Calculated properties

We ran PBEsol on HSE06 geometries on an osmium-for-aluminum substitution (OsAl) in α-Al2O3 (0 charge state, S = 1/2, symmetry close to C3) and found that its N↑ − N↓ summed over all Al atoms is 0.02 electrons, its N↑ − N↓ summed over all O atoms is 0.25 electrons and its N↑ − N↓ summed over all Os atoms is 0.73 electrons.
When a zirconium-for-aluminum substitution (ZrAl) in wurtzite AlN (0 charge state, S = 1/2, symmetry close to Cs) is calculated with r2SCAN on HSE06 geometries, the N↑ − N↓ summed over all Al atoms is 0.17 electrons, the N↑ − N↓ summed over all N atoms is 0.23 electrons and the N↑ − N↓ summed over all Zr atoms is 0.60 electrons.